Computed values

TeO2 in Fdd2, Al on Te's site | r2SCAN with HSE06 band edges (remark: further charges may be stable) | emission bandwidth at 300 K for hole capture by a center of charge -3: 0.58 eV